First-principles data

Compound, Space group, System, Theory, Remark, Result, observed
Fe2SnGe, Fm-3m, -, WC, -, density of states N(E) averaged over approximately E_F ± 0.2 eV 0.571 states/eV per atom; average v_F 2.167 10⁵ m/s, -
ZrPtS3Te, P3m1, +1% biaxial strain in the (0001) plane, rVV10, -, atomic volume 23.7 A^3/atom, -
CuNi2MnN, P4/mmm, -, PBEsol, not the ground state, density of states N(E) averaged over approximately E_F ± 0.4 eV 0.799 states/eV per atom; electron spin polarization in an energy window around E_F -14.01 %; maximum atom-resolved spin moment 2.575 μB, -
In2Al2N3Sb, Cm, -, r2SCAN, -, enthalpy of formation -0.27 eV/atom, -
PdKCsC2, P3m1, -, LDA, -, atomic volume 24.8 A^3/atom, -
CoMn2V3, P4/mmm, -, MS-B86bl, -, calculated E_gap 0.00 eV, -
MgCd2S3, P63mc, -, HSE06, -, lowest Γ-point phonon frequency excluding acoustic modes (imaginary reported as negative) 28.76 cm-1, -
Ca4AsSbO, I4mm, -, PBEsol+D3, -, θ_D from elastic constants 367.6 K, -
Al4SrO7, C2/c, +2% biaxial strain parallel to (001), HSE06, -, calculated E_g^dir 5.291 eV, "Al4SrO7 (C2/c): optical gap = 5.11 eV (powder, doped with 15% Dy3+, combustion synthesis, UV absorption)"
Cd2GeSiAs4, I-4, at 3 GPa, r²SCAN+SOC, -, calculated E_gap 0.81 eV, -
KAuO, I4/mmm, -, PBEsol, -, B_0 33 GPa, -
AuKS2, P4/mbm, -, PBEsol, -, θ_D from elastic constants 182.4 K, -